{"compound": "SrPbSSe", "space_group": "P4/mmm", "method": "DFT (PBEsol)", "formation energy from the elements [eV per atom]": -1.32}
{"compound": "ScSi2TaO8", "space_group": "I-4", "method": "DFT (LDA)", "remark": "doubtful: it includes the strain energy of another functional's geometry", "formation energy from the elements [eV per atom]": -3.34}